{"formula": "rutile O₂Ru", "case": "(100) facet, slab thickness = 6.7 Å", "xc": "DFT-r2SCAN", "surface formation energy [J/m²]": 1.78}
{"formula": "InPd₂SnSr", "sg": "No. 129", "case": "(100) facet, slab thickness = 9.3 Å", "xc": "DFT-HSE06", "remark": "doubtful: it includes the strain energy of another functional's geometry", "surface formation energy [J/m²]": 0.81}